DFT results

* Zr2N2Se in P63/mmc, (10-11) surface, 9.2 Å film: GGA-PBEsol ionization potential (IP) 5.65 eV
* LaAuO3 in P21/m, (100) surface, 11.4 Å film: r2SCAN meta-GGA ionization potential (IP) 4.39 eV
* PtHf4S10 in No. 12, atomically thin sheet, 1 monolayer: vdW-DF-C09 ionization potential (IP) 6.35 eV
* LiSb3O4Cl2 in No. 38, (110) surface plane, 5.6-Å-thick slab: HSE06 hybrid DFT (remark: doubtful: the cell's symmetry or starting geometry may have kept it from a lower structure) ionization potential (IP) 5.83 eV
* MgHgZn2S4 in R3m, (11-20) surface, 9.8 Å film: DFT-LDA ionization potential (IP) 5.91 eV
* LuCsTe2 in No. 194, (11-20) surface plane, 4.4-Å-thick slab: HSE06 hybrid DFT ionization potential (IP) 5.24 eV
* MnCa2I6, atomically thin sheet: HLE16 ionization potential (IP) 8.15 eV
* Ta3O7F in No. 65, (010) surface plane, 5.3-Å-thick slab: r²SCAN+D3(BJ) ionization potential (IP) 6.15 eV
* Cd3LiCsO4 in No. 8, (010) surface plane, 7.5-Å-thick slab: GGA-PBEsol ionization potential (IP) 4.70 eV
* InSiTe3, neutral vacancy on the Te sublattice (V_Te) in a sheet, periodic cell with 30 atoms: DFT-LDA (remark: doubtful) ionization potential (IP) 5.39 eV
* AlIn2As3 in No. 5, (100) surface plane, 6.3-Å-thick slab: HSE06 hybrid DFT ionization potential (IP) 5.46 eV
* AlSc2Y3N6 in No. 12, (010) surface plane, 9.8-Å-thick slab: GGA-PBEsol ionization potential (IP) 3.07 eV